Calculated properties

1. low-cristobalite SiO2(101) (NH2 coverage: 4.9 nm⁻²), band of the antisymmetric Hf-Cl stretch of Cl bonded to Hf (one mode per cell) at the reacting site after the step N-H* + HfCl4 → N-HfCl3* + HCl, 1.6 nm² surface cell: rev-vdW-DF2 (remark: not checked against measurements; one of several forms of this termination; the product may have lower forms; less sure, as it couples to atoms that were held) per-cell infrared absorption intensity for light polarized normal to the surface 14 km/mol
2. otherwise hydrogen-covered silicon (110) face, band of the bend of SiH bonded to three Si (mixed with the twist of SiH2 bonded to C and Si; 5 modes per cell) at the reacting site before the step SiH2CH3* → SiH* + CH4(g) (at two bonded surface atoms (Si-SiH2CH3 and Si-H)), 1.3 nm² surface cell: rev-vdW-DF2 (remark: not checked against measurements) per-cell infrared absorption intensity for light polarized normal to the surface 2.1 km/mol
3. β-Si3N4(0001) with NH2 and NH coverages of 6.0 and 6.0 nm⁻², band of the antisymmetric N-H stretch of weakly hydrogen-bonded NH2 bonded to Si (2 modes per cell) at the reacting site before the step N-H* + SiH3(NiPr2) → N-SiH3* + HNiPr2, 1.5 nm² surface cell: DFT (PBEsol) (remark: not checked against measurements; rough, from few k-points) absolute IR intensity A per cell (E ∥ surface, both directions summed) 73 km/mol